Calculated properties

Within DFT-r2SCAN, a He interstitial defect in rhodium (Fm-3m) (another low site, He next to 4 Rh, 1.65 Å from the nearest ideal Rh site) is found to have a shortest helium-rhodium distance of 1.87 Å.